La<sub>2</sub>CuAl<sub>6</sub>Si<sub>4</sub> (#166)
functional: r²SCAN
average partial charge on lanthanum by Bader partitioning: 1.43 e
average partial charge on copper by Bader partitioning: -3.13 e
average partial charge on aluminum by Bader partitioning: 1.69 e
average partial charge on silicon by Bader partitioning: -2.47 e

SrAgAuAl2 (Imm2)
functional: r²SCAN
density of states at the Fermi level with spin-orbit coupling: 0.39 per eV per atom

dipalladium trioxide (Pd<sub>2</sub>O<sub>3</sub>) (#65)
functional: r²SCAN
optical reflectivity R at 450 nm: 39 %
optical reflectivity R at 550 nm: 43 %
optical reflectivity R at 633 nm: 49 %
optical reflectivity R at 650 nm: 51 %

CaLa<sub>2</sub>ScSe<sub>4</sub> (#10)
functional: r2SCAN+rVV10
remark: metallic, and in good metals electrons carry most of the heat
ratio of bulk to shear moduli (K/G): 1.88
longitudinal speed of sound: 4.70 km/s
transverse sound velocity: 2.62 km/s
average acoustic velocity: 2.92 km/s
Debye temperature: 296 K
minimum lattice thermal conductivity κ<sub>min</sub>: 0.64 W/mK

KUBr6 (Cc)
functional: r2SCAN+rVV10 shifted to the HSE06 gap
refractive index at 589 nm at 40° to the c axis: 1.93
real part of the refractive index at 589 nm with the electric field 27° off the a axis: 1.94
RI at 589 nm (along b): 1.95

KNiIrF<sub>6</sub> (#74)
functional: r2SCAN+U
a-axis electron effective mass: 1.1 m₀

Nb<sub>3</sub>Al<sub>3</sub>N (#227)
functional: r²SCAN
absolute value of eQV_zz/h at the nitrogen nucleus: 0.052 MHz
highest zero-field quadrupole resonance frequency of the N nuclei: 0.039 MHz

C12H22Co5O14 (P-1)
functional: r2SCAN+rVV10 shifted to the HSE06 gap
589 nm refractive index along an indicatrix axis inclined at 58° to b: 1.58
refractive index at 589 nm at 30° to the c axis: 1.62
real part of the refractive index at 589 nm with the electric field 32° off the a axis: 1.69

Ti5NbMn4 (P4/mmm)
functional: r²SCAN
number of electrons in occupied 3d states per Ti atom: 2.9
titanium 3d band centre (filled states only, Fermi level at zero): -1.68 eV
number of electrons in occupied 4d states per Nb atom: 4.5
niobium 4d band centre (filled states only, Fermi level at zero): -1.62 eV
number of electrons in occupied 3d states per Mn atom: 5.9
manganese 3d band centre (filled states only, Fermi level at zero): -1.76 eV

ZnTiSn(PO<sub>4</sub>)<sub>3</sub> (#161)
functional: r2SCAN+U
average partial charge on zinc by Bader partitioning: 1.48 e
average partial charge on titanium by Bader partitioning: 2.16 e
average partial charge on tin by Bader partitioning: 2.76 e
average partial charge on phosphorus by Bader partitioning: 3.91 e
average partial charge on oxygen by Bader partitioning: -1.51 e

CuFeO(PO<sub>4</sub>) (#62)
functional: r2SCAN+U shifted to the HSE06 gap
lowest photon energy with direct absorption coefficient α<sub>dir</sub> ≥ 1 μm⁻¹: 3.77 eV
calculated blueshift of the absorption onset from the bandgap: 0.35 eV
lowest photon energy with direct absorption coefficient α<sub>dir</sub> ≥ 10 μm⁻¹: 4.41 eV
optical absorption coefficient for vertical transitions at a wavelength of 589 nm: 0.00 per μm
ideal solar cell efficiency for a 0.5 μm thick absorber with direct absorption only: 0.5 %

Sc<sub>3</sub>CuAl<sub>3</sub>Si<sub>2</sub> (#189)
functional: r²SCAN
imaginary part of the dielectric constant due to interband transitions at 3 eV: 14
imaginary part of the dielectric constant due to interband transitions at 5 eV: 9.6

LaMgPtAl (#12)
functional: r²SCAN
bulk modulus B: 69 GPa

ScTl (#123)
functional: r²SCAN
ΔH<sub>f</sub>: -0.35 eV/atom

Sr2LaGe6 (P6/mmm)
functional: r²SCAN
Sr 4d partial density of states at the Fermi level per eV per Sr atom: 0.26
La 5d partial density of states at the Fermi level per eV per La atom: 0.46
La 4f partial density of states at the Fermi level per eV per La atom: 0.13
Ge 4s partial density of states at the Fermi level per eV per Ge atom: 0.11
Ge 4p partial density of states at the Fermi level per eV per Ge atom: 0.29

La<sub>2</sub>Ir<sub>4</sub>GeP<sub>3</sub> (#115)
functional: r²SCAN
bulk modulus B: 182 GPa

Cs<sub>2</sub>CrCl<sub>5</sub>·4H<sub>2</sub>O (#15)
functional: r2SCAN+U
∂E<sub>g</sub>/∂p: 60.1 meV/GPa
calculated band gap volume deformation potential: -0.84 eV
calculated volume deformation potential of the minimum direct band gap: -0.44 eV
slope of ln(magnetic moment) vs. ln(volume): 0.01
bulk modulus (K): 14.0 GPa

Ca2AgO2(AsO4) (Cmc21)
functional: r²SCAN
E(VB) − E(VB−1): 0.10 eV

YbPt<sub>4</sub>Hg (#216)
functional: r²SCAN
real part of the dielectric function at 633 nm: 4.0
dielectric loss factor ε″ at 633 nm wavelength: 22

MgIrB (#180), iridium-193 Mössbauer spectra
functional: r²SCAN
Ir Mössbauer shift δ (w.r.t. Ir metal): 0.23 mm/s

SnTe2Se6 (C2/m), 119Sn Mössbauer spectrum
functional: r2SCAN+rVV10
chemical isomer shift of tin relative to SnO<sub>2</sub> or CaSnO<sub>3</sub>: 1.44 mm/s
Sn Mössbauer ΔE<sub>Q</sub>: 0.13 mm/s
V<sub>zz</sub>(Sn): -1.47 ×10²¹ V/m²
EFG asymmetry parameter η at the Sn site: 0.47

AgRuO<sub>4</sub>F (#12)
functional: r²SCAN
V<sub>zz</sub>(F): -7.47 ×10²¹ V/m²
EFG asymmetry parameter η at the F site: 0.86

SrNiIr<sub>2</sub>Ga<sub>4</sub> (#166)
functional: r²SCAN
width of the photon-energy range with hyperbolic dispersion: 0.00 eV
mean interband ε″ (800–2500 nm): 27

Zr8Sn4CN3 (P-3m1)
functional: r²SCAN
modulus of elasticity in shear: 80.1 GPa
elastic modulus (E): 203 GPa
Poisson's ratio (μ): 0.27
crystal density: 7.47 g cm⁻³
bulk modulus (K): 145 GPa
universal anisotropy: 0.10